Computed values

We ran WC on Pt6Ge2Si (P-62m, #189) and found that its electronic density of states near the Fermi level (within about 0.2 eV) is 0.206 states/eV per atom.